Computed values

WTa3S7Se in Cm, Br substituting for S (site 2 of 7), 1 out of 21 by HSE06+D3(BJ) => substitutional energy -0.2 eV